When C substituting for N (next to 3 Ta and 3 V) in Ta2NbVN4 (space group P-6m2) (1 in 16) is calculated with SCAN+rVV10 (remark: doubtful: it includes the strain energy of another functional's geometry), the energy of substitution is 2.02 eV. We ran r2SCAN+D3(BJ) on Bi substituting for Si (site 3 of 6) in Sn3GeSi6 (space group Cm) (1 in 18) and found that its energy of substitution is 0.58 eV. We ran r2SCAN+D3(BJ)-ATM on a Nb substitutional on Hf (4-fold site) in HfZrS3Te (space group P2/m) (1 in 4) and found that its energy of substitution is 2.01 eV. We ran hybrid DFT (HSE06) on a Ni substitutional on Au (14-fold site) in Mg2Au3Ag3 (space group Immm) (1 in 12) and found that its energy of substitution is 1.04 eV.